Relaxed structures from a DFT study of SiH3N(CH3)2 adsorbed on Si-terminated Mo3Si(110) precovered with 5.9 I per nm²

They can include metastable forms and reference structures, such as a clean host or a free molecule. Learned potentials proposed many of the starting structures, and made any amorphous part.

A slab (C2H9I8Mo48NSi25), relaxed in rev-vdW-DF2 with the first 32 atoms held:
93
Lattice="11.9807 0 0 -3.9936 11.2955 0 0 0 27.5" pbc="T T F"
Si 5.99 0 6
Si 9.984 1.412 6
Si 1.997 2.824 6
Si 5.99 4.236 6
Si -1.997 5.648 6
Si 1.997 7.06 6
Si 5.99 8.472 6
Si -1.997 9.884 6
Mo 0.499 0.706 6.865
Mo 3.494 0.706 6.865
Mo -0.499 3.53 6.865
Mo 8.486 3.53 6.865
Mo 4.493 6.354 6.865
Mo 7.488 6.354 6.865
Mo 0.499 9.178 6.865
Mo 3.494 9.178 6.865
Mo 7.987 0.706 7.729
Mo 5.99 2.118 7.729
Mo 3.994 3.53 7.729
Mo 1.997 4.942 7.729
Mo 0 6.354 7.729
Mo -1.997 7.766 7.729
Mo 7.987 9.178 7.729
Mo 5.99 10.589 7.729
Mo 1.498 2.118 8.594
Mo 10.483 2.118 8.594
Mo 6.489 4.942 8.594
Mo 9.485 4.942 8.594
Mo 2.496 7.766 8.594
Mo 5.491 7.766 8.594
Mo -1.498 10.589 8.594
Mo 1.498 10.589 8.594
Si 11.976 0 9.44
Si 3.992 1.419 9.438
Si 7.981 2.825 9.44
Si -0.001 4.241 9.441
Si 3.989 5.648 9.44
Si 7.986 7.066 9.439
Si -0.006 8.473 9.438
Si 3.992 9.889 9.441
Mo 9.418 0.628 10.323
Mo 6.543 0.796 10.322
Mo 5.425 3.451 10.324
Mo 2.55 3.618 10.323
Mo 1.434 6.273 10.323
Mo -1.445 6.441 10.322
Mo -2.564 9.098 10.329
Mo 6.541 9.266 10.322
Mo 1.998 0.708 11.123
Mo 0.002 2.12 11.125
Mo 9.984 3.528 11.125
Mo 7.99 4.942 11.125
Mo 5.991 6.353 11.125
Mo 3.995 7.765 11.126
Mo 1.998 9.175 11.124
Mo 0.005 10.595 11.12
Mo 4.386 1.945 12.132
Mo 7.613 2.273 12.129
Mo 0.395 4.776 12.131
Mo 3.619 5.099 12.131
Mo 8.374 7.587 12.131
Mo -0.373 7.919 12.113
Mo 4.388 10.423 12.13
Mo 7.609 10.75 12.124
Si 6.001 0.059 12.693
Si 9.932 1.383 12.698
Si 2.006 2.885 12.697
Si 5.938 4.208 12.695
Si -1.987 5.705 12.696
Si 1.941 7.03 12.7
Si 5.997 8.532 12.696
Si -2.048 9.869 12.69
I 11.239 0.441 14.844
I 3.33 1.963 14.848
I 7.233 3.272 14.842
I 3.262 6.077 14.846
I 7.324 7.626 14.845
I -0.795 8.945 14.814
I -0.665 4.816 14.852
I 3.331 10.442 14.851
H 1.927 8.354 17.09
H 1.011 10.604 17.356
H 0.97 6.946 17.614
H -1.624 6.81 17.834
C 1.237 7.982 17.869
N 0.043 8.816 17.916
H -2.545 9.083 18.088
C 0.333 10.225 18.142
H -0.593 10.817 18.102
Si -1.455 8.143 18.481
H 1.789 7.975 18.831
H 0.82 10.406 19.122
H -1.516 7.953 19.97

A slab (C2H9I8Mo48NSi25), relaxed in rev-vdW-DF2 with the first 32 atoms held:
93
Lattice="11.9807 0 0 -3.9936 11.2955 0 0 0 27.5" pbc="T T F"
Si 5.99 0 6
Si 9.984 1.412 6
Si 1.997 2.824 6
Si 5.99 4.236 6
Si -1.997 5.648 6
Si 1.997 7.06 6
Si 5.99 8.472 6
Si -1.997 9.884 6
Mo 0.499 0.706 6.865
Mo 3.494 0.706 6.865
Mo -0.499 3.53 6.865
Mo 8.486 3.53 6.865
Mo 4.493 6.354 6.865
Mo 7.488 6.354 6.865
Mo 0.499 9.178 6.865
Mo 3.494 9.178 6.865
Mo 7.987 0.706 7.729
Mo 5.99 2.118 7.729
Mo 3.994 3.53 7.729
Mo 1.997 4.942 7.729
Mo 0 6.354 7.729
Mo -1.997 7.766 7.729
Mo 7.987 9.178 7.729
Mo 5.99 10.589 7.729
Mo 1.498 2.118 8.594
Mo 10.483 2.118 8.594
Mo 6.489 4.942 8.594
Mo 9.485 4.942 8.594
Mo 2.496 7.766 8.594
Mo 5.491 7.766 8.594
Mo -1.498 10.589 8.594
Mo 1.498 10.589 8.594
Si 11.974 0 9.438
Si 3.991 1.417 9.439
Si 7.982 2.823 9.441
Si -0.002 4.241 9.439
Si 3.987 5.647 9.439
Si 7.985 7.065 9.44
Si -0.006 8.471 9.441
Si 3.992 9.888 9.44
Mo 9.419 0.626 10.324
Mo 6.544 0.793 10.323
Mo 5.426 3.452 10.321
Mo 2.548 3.621 10.328
Mo 1.431 6.276 10.322
Mo -1.446 6.442 10.323
Mo -2.563 9.098 10.323
Mo 6.542 9.266 10.324
Mo 1.994 0.7 11.12
Mo -0.001 2.118 11.123
Mo 9.982 3.528 11.125
Mo 7.989 4.942 11.126
Mo 5.991 6.351 11.125
Mo 3.995 7.764 11.126
Mo 1.997 9.176 11.126
Mo 0.002 10.59 11.124
Mo 4.39 1.948 12.114
Mo 7.608 2.27 12.132
Mo 0.389 4.774 12.125
Mo 3.624 5.106 12.133
Mo 8.382 7.595 12.129
Mo -0.375 7.921 12.13
Mo 4.385 10.418 12.13
Mo 7.615 10.748 12.13
Si 5.999 0.062 12.699
Si 9.929 1.385 12.697
Si 1.996 2.88 12.691
Si 5.938 4.206 12.695
Si -1.987 5.707 12.698
Si 1.942 7.031 12.695
Si 5.998 8.53 12.695
Si -2.049 9.857 12.695
I 11.232 0.449 14.842
I 3.275 1.986 14.814
I -0.663 4.788 14.845
I 3.244 6.08 14.849
I 7.315 7.628 14.843
I -0.751 8.914 14.846
I 3.341 10.426 14.845
I 7.224 3.259 14.856
H 5.656 0.888 17.227
H -2.01 10.765 17.493
H 0.602 10.779 17.5
H 4.834 3.133 17.697
C 4.885 0.468 17.898
N 3.73 1.355 17.946
H 1.155 1.751 17.918
Si 2.156 0.712 18.299
H 3.179 3.356 18.317
C 4.066 2.708 18.368
H 5.349 0.319 18.893
H 4.464 2.743 19.402
H 1.942 0.367 19.746

A slab (C2H9I8Mo48NSi25), relaxed in rev-vdW-DF2 with the first 32 atoms held:
93
Lattice="11.9807 0 0 -3.9936 11.2955 0 0 0 27.5" pbc="T T F"
Si 5.99 0 6
Si 9.984 1.412 6
Si 1.997 2.824 6
Si 5.99 4.236 6
Si -1.997 5.648 6
Si 1.997 7.06 6
Si 5.99 8.472 6
Si -1.997 9.884 6
Mo 0.499 0.706 6.865
Mo 3.494 0.706 6.865
Mo -0.499 3.53 6.865
Mo 8.486 3.53 6.865
Mo 4.493 6.354 6.865
Mo 7.488 6.354 6.865
Mo 0.499 9.178 6.865
Mo 3.494 9.178 6.865
Mo 7.987 0.706 7.729
Mo 5.99 2.118 7.729
Mo 3.994 3.53 7.729
Mo 1.997 4.942 7.729
Mo 0 6.354 7.729
Mo -1.997 7.766 7.729
Mo 7.987 9.178 7.729
Mo 5.99 10.589 7.729
Mo 1.498 2.118 8.594
Mo 10.483 2.118 8.594
Mo 6.489 4.942 8.594
Mo 9.485 4.942 8.594
Mo 2.496 7.766 8.594
Mo 5.491 7.766 8.594
Mo -1.498 10.589 8.594
Mo 1.498 10.589 8.594
Si 3.993 1.414 9.426
Si 7.984 2.818 9.422
Si 0.02 4.252 9.447
Si 7.979 7.065 9.431
Si 0.008 8.467 9.424
Si 3.983 9.869 9.444
Si 3.998 5.667 9.454
Si 7.971 11.269 9.453
Mo 9.442 0.618 10.302
Mo 6.522 0.809 10.319
Mo 5.427 3.465 10.311
Mo 2.561 3.605 10.305
Mo -1.406 6.426 10.309
Mo -2.57 9.113 10.313
Mo 1.47 6.262 10.372
Mo 6.532 9.252 10.376
Mo 2.004 0.694 11.121
Mo -0.014 2.111 11.117
Mo 9.989 3.54 11.097
Mo 7.983 4.951 11.083
Mo 1.994 9.147 11.131
Mo 0.001 10.58 11.098
Mo 5.973 6.363 11.171
Mo 3.988 7.754 11.197
Mo 7.598 2.326 12.07
Mo 8.345 7.638 12.056
Mo -0.34 7.914 12.072
Mo 4.399 10.445 12.067
Mo 4.39 2.011 12.218
Mo 0.384 4.742 12.239
Mo 3.6 4.995 12.237
Mo 7.62 10.794 12.257
Si 1.982 2.823 12.608
Si 5.946 0.054 12.654
Si 9.963 1.374 12.675
Si 6.002 4.176 12.678
Si -1.951 5.67 12.653
Si -2.043 9.857 12.683
Si 1.984 6.994 12.868
Si 6.029 8.557 12.877
H 4.509 1.816 13.995
H 3.431 4.973 14.053
Si 3.922 3.396 14.353
I 8.741 2.547 14.696
I 8.666 6.476 14.685
I -0.638 9.091 14.717
I 3.264 10.524 14.695
I 0.052 4.29 14.948
I 0.051 0.136 14.954
H 2.726 3.039 15.194
N 5.256 3.644 15.48
I 2.229 7.146 15.5
I 5.892 8.382 15.496
H 5.054 5.738 15.584
H 5.648 1.575 15.758
C 5.28 4.889 16.238
C 5.525 2.494 16.348
H 6.284 5.046 16.667
H 6.454 2.663 16.913
H 4.705 2.335 17.078
H 4.545 4.887 17.068

A slab (C2H9I8Mo48NSi25), relaxed in rev-vdW-DF2 with the first 32 atoms held:
93
Lattice="11.9807 0 0 -3.9936 11.2955 0 0 0 27.5" pbc="T T F"
Si 5.99 0 6
Si 9.984 1.412 6
Si 1.997 2.824 6
Si 5.99 4.236 6
Si -1.997 5.648 6
Si 1.997 7.06 6
Si 5.99 8.472 6
Si -1.997 9.884 6
Mo 0.499 0.706 6.865
Mo 3.494 0.706 6.865
Mo -0.499 3.53 6.865
Mo 8.486 3.53 6.865
Mo 4.493 6.354 6.865
Mo 7.488 6.354 6.865
Mo 0.499 9.178 6.865
Mo 3.494 9.178 6.865
Mo 7.987 0.706 7.729
Mo 5.99 2.118 7.729
Mo 3.994 3.53 7.729
Mo 1.997 4.942 7.729
Mo 0 6.354 7.729
Mo -1.997 7.766 7.729
Mo 7.987 9.178 7.729
Mo 5.99 10.589 7.729
Mo 1.498 2.118 8.594
Mo 10.483 2.118 8.594
Mo 6.489 4.942 8.594
Mo 9.485 4.942 8.594
Mo 2.496 7.766 8.594
Mo 5.491 7.766 8.594
Mo -1.498 10.589 8.594
Mo 1.498 10.589 8.594
Si 3.999 1.411 9.44
Si 7.989 2.817 9.438
Si 0.005 4.236 9.439
Si 3.995 5.642 9.441
Si 7.993 7.059 9.439
Si 0.001 8.465 9.439
Si 3.998 9.884 9.44
Si -3.993 11.29 9.441
Mo 9.431 0.619 10.323
Mo 6.556 0.785 10.324
Mo 5.438 3.44 10.322
Mo 2.562 3.608 10.323
Mo 1.446 6.266 10.322
Mo -1.43 6.433 10.329
Mo -2.549 9.091 10.322
Mo 6.553 9.258 10.323
Mo 1.996 0.708 11.125
Mo -0.002 2.116 11.125
Mo 9.983 3.528 11.123
Mo 7.982 4.937 11.12
Mo 5.989 6.356 11.124
Mo 3.992 7.766 11.126
Mo 1.996 9.179 11.125
Mo -0.003 10.589 11.124
Mo 4.367 1.964 12.129
Mo 7.595 2.291 12.132
Mo 0.378 4.782 12.124
Mo 3.6 5.109 12.13
Mo 8.36 7.613 12.114
Mo -0.387 7.944 12.131
Mo 4.367 10.433 12.13
Mo 7.591 10.756 12.131
Si 6.042 0.028 12.694
Si 9.974 1.352 12.696
Si 2.049 2.853 12.698
Si 5.98 4.178 12.694
Si -1.946 5.662 12.691
Si 1.99 7 12.695
Si 6.045 8.502 12.7
Si -2.007 9.826 12.696
I 4.748 0.964 14.842
I 8.65 2.273 14.848
I 0.742 3.795 14.844
I 8.784 6.587 14.815
I 0.663 7.906 14.845
I 4.719 9.461 14.844
I 4.658 5.092 14.851
I -3.33 10.718 14.852
H 6.054 7.301 17.061
H 6.912 5.041 17.394
H 7.045 8.701 17.539
C 6.751 7.682 17.829
H -2.338 8.778 17.788
N 7.922 6.82 17.908
H -1.481 6.491 18.124
H 8.504 4.808 18.161
C 7.594 5.426 18.174
Si -2.549 7.471 18.473
H 6.197 7.736 18.788
H 7.094 5.287 19.155
H -2.504 7.705 19.956

A slab (C2H9I8Mo48NSi25), relaxed in rev-vdW-DF2 with the first 32 atoms held:
93
Lattice="11.9807 0 0 -3.9936 11.2955 0 0 0 27.5" pbc="T T F"
Si 5.99 0 6
Si 9.984 1.412 6
Si 1.997 2.824 6
Si 5.99 4.236 6
Si -1.997 5.648 6
Si 1.997 7.06 6
Si 5.99 8.472 6
Si -1.997 9.884 6
Mo 0.499 0.706 6.865
Mo 3.494 0.706 6.865
Mo -0.499 3.53 6.865
Mo 8.486 3.53 6.865
Mo 4.493 6.354 6.865
Mo 7.488 6.354 6.865
Mo 0.499 9.178 6.865
Mo 3.494 9.178 6.865
Mo 7.987 0.706 7.729
Mo 5.99 2.118 7.729
Mo 3.994 3.53 7.729
Mo 1.997 4.942 7.729
Mo 0 6.354 7.729
Mo -1.997 7.766 7.729
Mo 7.987 9.178 7.729
Mo 5.99 10.589 7.729
Mo 1.498 2.118 8.594
Mo 10.483 2.118 8.594
Mo 6.489 4.942 8.594
Mo 9.485 4.942 8.594
Mo 2.496 7.766 8.594
Mo 5.491 7.766 8.594
Mo -1.498 10.589 8.594
Mo 1.498 10.589 8.594
Si 4.005 1.424 9.441
Si 7.978 2.808 9.443
Si 0.022 4.245 9.441
Si 4 5.653 9.424
Si 7.977 7.067 9.442
Si 0.011 8.487 9.443
Si 3.985 9.872 9.439
Si 7.984 11.278 9.431
Mo 9.426 0.61 10.304
Mo 5.44 3.468 10.335
Mo 2.565 3.59 10.3
Mo 1.454 6.29 10.339
Mo -1.424 6.424 10.288
Mo -2.562 9.103 10.332
Mo 6.561 9.254 10.345
Mo 6.519 0.792 10.351
Mo 2.015 0.701 11.129
Mo -0.014 2.099 11.091
Mo 9.982 3.531 11.087
Mo 7.99 4.941 11.111
Mo 3.971 7.749 11.14
Mo 0.037 10.619 11.129
Mo 5.971 6.338 11.166
Mo 2.005 9.189 11.176
Mo 7.569 2.271 12.105
Mo 0.375 4.799 12.112
Mo 3.561 5.053 12.132
Mo 8.363 7.598 12.106
Mo -0.368 7.881 12.056
Mo 4.352 10.438 12.079
Mo 7.663 10.785 12.216
Mo 4.4 2.095 12.272
Si 10.003 1.361 12.637
Si 1.938 2.806 12.648
Si -1.929 5.665 12.655
Si 6.054 8.504 12.693
Si -2 9.881 12.672
Si 6.092 4.249 12.813
Si 6.016 0.086 12.863
Si 1.951 7.007 12.851
H 3.227 5.09 13.905
H 4.672 2.058 14.044
Si 4.004 3.629 14.242
H 4.938 6.455 14.435
I -0.737 8.931 14.658
I 4.755 9.523 14.724
I 8.948 2.23 14.763
I 0.492 3.736 14.775
N 5.588 4.452 14.771
I 8.749 6.387 14.806
I -3.918 11.101 14.965
C 5.309 5.829 15.253
I 2.008 7.137 15.534
I 1.804 11.255 15.54
H 6.345 2.656 15.629
H 3.349 3.389 15.554
H 6.226 6.269 15.662
C 6.212 3.71 15.891
H 4.548 5.792 16.047
H 7.174 4.168 16.155
H 5.538 3.766 16.763
